bare (111)-oriented iridium surface, surface Ir atom (bonded to 9 Ir, and to Cl of the adsorbate; level with the adsorbate-free surface's top heavy atom; one of 4 alike) beside the adsorbed product of the step TaCl5 → TaCl4* + Cl*, θ = 0.98 nm⁻² | r²SCAN on r²SCAN+rVV10 geometries (remark: the product may have lower forms) | net Bader charge of the iridium atom in the ground state: 0.06 e | Q_Bader of Ir (final state, incl. core-hole charge): -0.10 e | max–min spread in initial-state Ir 4f7/2 chemical shifts among like atoms: 0.11 eV